According to DFT (PBE), In substituting for Si in GeSi2O6 in C2 (1 in 8) has a net spin moment of the cell of 1 μB and a largest spin moment on one atom of 0.149 μB.
According to DFT-LDA, Sb substituting for Sn in HfSnS4 in P3m1 (25% Sb) (remark: doubtful) has a net spin moment of the cell of 0.001 μB and a largest spin moment on one atom of 0.000 μB.
According to DFT (PBE), a neutral vacant Ge site in rhombohedral GeSiC2 in R3m, #160 (cell size N_atoms = 28) (remark: doubtful: the moment doesn't fit the electron count, so bands are partly filled on this k-mesh) has a net spin moment of the cell of 1.779 μB and a largest spin moment on one atom of 0.176 μB.
According to hybrid DFT (HSE06), a Ti-on-Ga substitution in trigonal Cu2ScGaO4 in P-3m1, #164 (1-in-4 replacement) has a net spin moment of the cell of 1 μB and a largest spin moment on one atom of 0.888 μB.
At the revPBE level, a neutral vacant Al site in tetragonal GaAlP2 in P-4m2, #115 (cell size N_atoms = 32) (remark: doubtful: the moment doesn't fit the electron count, so bands are partly filled on this k-mesh) shows a net spin moment of the cell of 1.887 μB and a largest spin moment on one atom of 0.143 μB.
According to DFT (PBE), a Zn-on-Al substitution (site 2 of 2) in tetragonal InGaAl2N4 in I-4, #82 (1-in-8 replacement) (remark: doubtful) has a net spin moment of the cell of 0.379 μB and a largest spin moment on one atom of 0.053 μB.
At the DFT (PBEsol) level, a Se-on-Bi substitution in hexagonal Li3Bi (lithium bismuthide) in P6_3/mmc, #194 (1-in-6 replacement) (remark: doubtful: the moment doesn't fit the electron count, so bands are partly filled on this k-mesh) shows a net spin moment of the cell of 0.778 μB and a largest spin moment on one atom of 0.007 μB.
According to DFT (PBEsol), a Ni-on-Pt substitution (next to 2 Pd and 10 Pt) in monoclinic Pt4Pd in C2/m, #12 (+0.5% (001) biaxial strain ({311} of the parent cubic lattice), 3.57% Ni-doped) has a net spin moment of the cell of 2.506 μB and a largest spin moment on one atom of 0.766 μB.